First-principles data

Task: estimate the r²SCAN result for NNb (#225) (relaxed (110)[1-10] shear, constant hydrostatic P = 4 GPa, stress and strain measured from the pressurized state) (remark: in r2SCAN the structure is unstable, or nearly so, even before it's strained).
Answer: enthalpy per atom relative to the unsheared state at a shear strain of 21% 283.5 meV per atom

Task: estimate the rev-vdW-DF2 result for the reaction Zn(iPr-amd)(C2H5)* → Zn(iPr-amd)* + C2H5* on Cu(111) (iPr-amd: N,N'-diisopropylacetamidinate).
Answer: Zn-C bond length in the transition state (breaking bond) 2.54 Å, modulus of the imaginary harmonic frequency of the transition structure on a rigid slab 71 cm-1, Bader charge on the adsorbate in the transition state (net) -0.14 e and zero-point vibrational energy correction to the forward reaction barrier -0.01 eV

Task: estimate the GGA-PBEsol result for the band of the wag of NH2 bonded to Si (one mode per cell) at the reacting site before the step N-Hf(NH2)(NMe2)2* + NH3 → N-Hf(NH2)2(NMe2)* + HNMe2 (earlier: Hf(NMe2)4 binds at N-H and loses NMe2 as HNMe2, then NH3 replaces the grafted group's NMe2 with NH2, releasing HNMe2) on β-phase Si<sub>3</sub>N<sub>4</sub> (0001) surface with areal densities of 6.0 NH<sub>2</sub>/nm² and 6.0 NH/nm² (cell area 1.5 nm²) (remark: not checked against measurements; less sure, as it couples to atoms that were held).
Answer: integrated IR absorption intensity per cell, polarised along the surface normal 12 km/mol

Task: estimate the r2SCAN+rVV10 result for Ni impurity at the coincidence-matched Cu(111)/bilayer-graphene heterointerface (one solute in every 0.66 nm², 12:13 surface cells coincident, 16.1° twist, graphene lattice strained by -1.5% and -1.5%) (remark: the same calculation in r2SCAN missed its lab check; an idealized interface, with no sites tried inside the graphene).
Answer: Δ(2γ_int) per solute atom in the Rice-Wang model, solute on the Cu fracture surface (negative = embrittling) 0.01 eV and change in work of separation per area for cleavage that leaves the solute on copper 0.00 J m⁻²

Task: estimate the rev-vdW-DF2 result for a SiBr<sub>3</sub> surface species on tetragonal MoSi<sub>2</sub>(110) with Mo and Si in the outermost layer.
Answer: shortest adsorbate-to-substrate Br–Mo bond distance 2.73 Å, shortest adsorbate-to-substrate Si–Mo bond distance 2.48 Å, shortest silicon-silicon bond from adsorbate to surface 2.76 Å and r<sub>max</sub>(Br–Si), adsorbate-internal bonds 2.60 Å

Q: What does ωB97X-V give for the post-reactive complex for WH(O)F<sub>3</sub> + AlH<sub>3</sub> → WH<sub>2</sub>(O)F<sub>2</sub> + AlH<sub>2</sub>F (ligand exchange, gas phase) (singlet state)?
A: The d(W–F) for the bond broken by the reaction is 3.88 Å, the Mayer bond order of the reaction's scissile W–F bond is 0.00, the d(Al–H) for the bond broken by the reaction is 3.63 Å, the Mayer bond order of the reaction's scissile Al–H bond is 0.00, the tungsten–hydrogen distance for the bond that the reaction forms is 1.68 Å and the MBO(W–H) for the bond formed during the reaction is 0.91.

Q: What does optB86b-vdW on r2SCAN geometries give for dissolved Cu in Mo3Si (Pm-3n) (rich limits set by the pure elements or spontaneous vacancies, ignoring other compounds) (remark: not checked against measurements)?
A: The Mo-rich equilibrium activation enthalpy of interstitial diffusion, with its most stable site as the zero of energy is 5.87 eV and the Si-rich equilibrium activation enthalpy of interstitial diffusion, with its most stable site as the zero of energy is 4.65 eV.

Task: estimate the TASK on r2SCAN geometries result for Tl-doped Si<sub>3</sub>Ge (P-4m2, 1.5×10²¹ cm⁻³, 12.5% of Ge sites substituted) (atomically ordered alloy, neutral dopants on a regular lattice, r2SCAN cell of the dopant-free crystal, SOC off) (remark: the same calculation in HSE06 missed its lab check).
Answer: calculated carrier-induced bandgap shift at matched hole density (undoped host, uniform neutralising background) 0.034 eV, optical mass of the pristine host at the same hole density with compensating jellium 0.345 m₀ and unscreened plasma energy E<sub>p</sub> of the host crystal with the same hole density compensated by jellium instead of dopant ions 2.45 eV